[HSE06+rVV10 on r2SCAN+rVV10 geometries] one Mn atom on free-standing graphene with a six-atom hole (one ring) whose 6 rim atoms each carry one H (remark: the same calculation in r2SCAN+rVV10 missed its lab check): E_ads at the most favorable site, referenced to the isolated atom, positive for binding = 0.38 eV, transition-state energy relative to the isolated atom, for passage through the sheet = 1.63 eV, relative energy of the deepest site (zero: adatom on pristine sheet) = -0.34 eV, ΔE_TS for passing through the sheet (ref. adatom on pristine sheet) = 1.66 eV
[HSE06 at r2SCAN's lattice] β-silicon nitride (P63/m), C_{Si}–Mg_{Si} complex, charge state -2, C1 symmetry (remark: further local modes may be missing): d_min(C–N) at the defect = 1.318 Å
[rev-vdW-DF2 on r2SCAN+rVV10 geometries] amorphous organosilicate dielectric (SiCOH) containing one -CH3 group per silicon atom (simulated as Si22C22O33H66), one CO molecule, site of lowest insertion energy in one supercell, nearest atom of the unperturbed glass 1 Å from its center, tightest contact O–H 2.65 Å (remark: not checked against measurements; the glass is a bond-switching model): incorporation energy relative to the isolated gas species (negative if bound) = -0.18 eV
[harmonic transition-state theory on optB88-vdW//rev-vdW-DF2] WOCl4* + SiI3* -> WOCl3* + SiClI3* on Si-terminated tetragonal WSi2 (112) (remark: the same calculation in rev-vdW-DF2 missed its lab check on barriers; close to its periodic image, so may depend on the cell's size; the barrier may be far too high, as the path may not begin at the reactant's lowest pose; only an estimate, as no saddle converged; further bonds break past the saddle): log₁₀(k_1/s⁻¹), forward step, per site with θ = 1 for each adsorbed reactant, T = 200 °C = 2.8, log₁₀(k_1/s⁻¹), forward step, per site with θ = 1 for each adsorbed reactant, T = 300 °C = 4.6, log₁₀(k_1/s⁻¹), forward step, per site with θ = 1 for each adsorbed reactant, T = 400 °C = 5.9